Calculated properties

## Al₃Ga₅N₄Sb₄ in R3m, No. 160
DFT-PBEsol results
enthalpy of formation: -0.26 eV atom⁻¹

## GaSe in I4/mmm, No. 139
r2SCAN+D3(BJ) results
enthalpy of formation: -0.45 eV atom⁻¹
measured: GaSe (phase not stated): formation enthalpy -38 kcal/mol, or -0.824 eV/atom (298 K)

## V3Ru2 in P4/mmm
DFT-r2SCAN results
enthalpy of formation: -0.32 eV atom⁻¹

## Ni₁₁MoY in Imm2, No. 44
DFT-PBE results
enthalpy of formation: -0.14 eV atom⁻¹

## Bi₂ZrTi₃P₂ in P3m1, No. 156
DFT-r2SCAN results
enthalpy of formation: -0.92 eV atom⁻¹

## Al₃AgNiCo in I4/mmm, No. 139, I4/mmm configuration, 80% heteroatomic pairs
DFT-r2SCAN results
enthalpy of formation: -0.39 eV atom⁻¹

## Al₄BP₅ in R3m, No. 160
optB88-vdW results
remark: doubtful: it includes the strain energy of another functional's geometry
enthalpy of formation: -0.53 eV atom⁻¹

## TiSi₂C₃ in P3m1, No. 156
PET-MAD-S 1.6 (machine-learned potential) results
remark: doubtful: it includes the strain energy of another functional's geometry
enthalpy of formation: 0.43 eV atom⁻¹

## SnHfZrSe₆ in P3m1, No. 156
BEEF-vdW results
enthalpy of formation: -1.00 eV atom⁻¹

## In₂ZnPdIr₂Nb₃ in Amm2, No. 38
DFT-PBEsol results
enthalpy of formation: -0.36 eV atom⁻¹

## PtFe15 in Pm-3m
DFT-r2SCAN results
enthalpy of formation: -0.07 eV atom⁻¹

## FePt5 in P4/mmm
TM results
enthalpy of formation: -0.10 eV atom⁻¹

## Cu₃PdPt in Imm2, No. 44
DFT-r2SCAN results
remark: doubtful: it includes the strain energy of another functional's geometry
enthalpy of formation: -0.09 eV atom⁻¹

## HfNbCrN3 in C2/m
DFT-r2SCAN results
remark: not the ground state
enthalpy of formation: -1.26 eV atom⁻¹

## Pt₃Hf₅ in P4̄m2, No. 115
WC results
remark: doubtful: it includes the strain energy of another functional's geometry
enthalpy of formation: -0.75 eV atom⁻¹

## Mn5Zn in Cmmm
DFT (LDA) results
remark: doubtful: it includes the strain energy of another functional's geometry
enthalpy of formation: 0.06 eV atom⁻¹

## CrLaS₃ in R3̄, No. 148
DFT (LDA) results
remark: doubtful: it includes the strain energy of another functional's geometry
enthalpy of formation: -1.45 eV atom⁻¹

## Zn₄ScAs₂ in P4₂/mnm, No. 136
DFT-HSE06 results
remark: doubtful: it includes the strain energy of another functional's geometry
enthalpy of formation: -0.17 eV atom⁻¹

## AlIn₂NAs₂ in P3̄m1, No. 164
DFT-HSE06 results
remark: doubtful: it includes the strain energy of another functional's geometry
enthalpy of formation: 0.11 eV atom⁻¹

## ReMoS₄ in Pmmn, No. 59
rVV10 results
enthalpy of formation: -0.68 eV atom⁻¹

## Ir3Co4Ag in Cm
DFT-PBEsol results
enthalpy of formation: 0.19 eV atom⁻¹

## IrCuMgGa in I-4m2
RPA@r2SCAN results
enthalpy of formation: -0.31 eV atom⁻¹

## PdCo₄Ni in P3m1, No. 156
PET-OMat-S (machine-learned potential) results
enthalpy of formation: 0.05 eV atom⁻¹

## CrB-type YGe
vdW-DF3-opt1 results
enthalpy of formation: -0.97 eV atom⁻¹

## MgCd2Sc6Ga3 in C2/m
DFT-HSE06 results
enthalpy of formation: -0.45 eV atom⁻¹

## Sn₃TiS₄Te₄ in C2, No. 5
DFT-PBEsol results
enthalpy of formation: -0.44 eV atom⁻¹

## TiB in I4₁/amd, No. 141
PET-OMat-S (machine-learned potential) results
enthalpy of formation: -0.81 eV atom⁻¹
measured: TiB (Pnma): formation enthalpy -160.25 kJ/mol (298 K)

## MoTi₄HfSi₄ in P4/m, No. 83
MACE-MPA-0 (machine-learned potential) results
enthalpy of formation: -0.74 eV atom⁻¹

## Mo₂VSiN₂ in P4mm, No. 99
RPA@r2SCAN results
enthalpy of formation: -0.16 eV atom⁻¹

## Ni₂MoZrSi₄ in P4mm, No. 99
PET-OMat-S (machine-learned potential) results
enthalpy of formation: -0.54 eV atom⁻¹

## V₅B₂C₂ in P6₃/mmc, No. 194
DFT-PBE results
enthalpy of formation: -0.30 eV atom⁻¹

## C₁₄H₂₄Ge₂ in C2/m, No. 12
rVV10 results
enthalpy of formation: -0.10 eV atom⁻¹